DFT results

crystal	space group	theory	enthalpy of formation [eV per atom]	lab value
KCoTaSe3 (potassium cobalt tantalum selenide)	P2_1/m	r2SCAN	-0.93	-
ScMgIrZn intermetallic	F-43m	r2SCAN	-0.55	-
ordered In0.5Ga4.5Sn	P4/mmm	r2SCAN	0.16	-
FeAgZn6	P4/mmm	r2SCAN	0.00	-
Li3Ce3PaSe8 (lithium cerium protactinium selenide)	R-3m	r2SCAN+rVV10	-1.83	-
FeRh3Ir6	P21/m	r2SCAN	-0.04	-
Hf2Ni3CuAl2 intermetallic	P3m1	r2SCAN	-0.59	-
CuGa5 intermetallic	Cmmm	r2SCAN	0.08	-
Na3SiO3(OH)·H2O	P2_1/c	r2SCAN	-1.91	-
CaCe3P4 (calcium cerium phosphide)	Cmmm	r2SCAN	-1.65	-
paraelectric LiNbO3	-	r2SCAN	-2.76	LiNbO3 (R3c): formation enthalpy -1338 kJ/mol
HfZrFe4	F-43m	r2SCAN	-0.23	-
NiPd2Ge4	R-3m	r2SCAN	-0.20	-
Nb2NiPd9	P4/mmm	r2SCAN	-0.31	-
Mn2FePt5 intermetallic	Cmmm	r2SCAN	-0.52	-
Rb2Be2Si6O15	Cmc2_1	r2SCAN	-2.94	-
Na2SrBr4	Imma	r2SCAN+rVV10	-2.01	-
MgCu2-type ScAl2	-	r2SCAN	-0.53	formation enthalpy -141.6 kJ/mol (reaction calorimetry)
CaBeF4	I41/a	r2SCAN	-3.89	-
Pt5AuZn4 intermetallic	P4/mmm	r2SCAN	-0.50	-
KNa2ZnF6	P21/c	r2SCAN	-2.57	-
La10Sn3P3 (lanthanum tin phosphide)	P-62m	r2SCAN	-0.99	-
Cs2NiF6	Fm-3m	r2SCAN+U	-2.42	-
LaMgAuIn intermetallic	F-43m	r2SCAN	-0.61	-